| Formula | Case | Method | Remark | Result |
|---|---|---|---|---|
| S on Si's site with added H near the interface of SiO2 on Si(001) | 4.0 Å into the Si from interface 1 | HISS | one site in one model; the same calculation in HSE06 missed its lab check | thermodynamic charge-state transition energy (+1/0) from the top of the silicon valence band 1.41 eV |
| O vacancy near the interface of HfO2/SiO2 on Si(001) (model 2) | 2.8 Å on the a-SiO₂ side of interface 3, the second one between SiO₂ and HfO₂, site bonded to 2 Si atoms | TASK | one site in one model; one charge is only metastable; not converged with the cell's size; the same calculation in HSE06 missed its lab check | thermodynamic charge-state transition energy (+2/0) from the top of the silicon valence band -1.06 eV |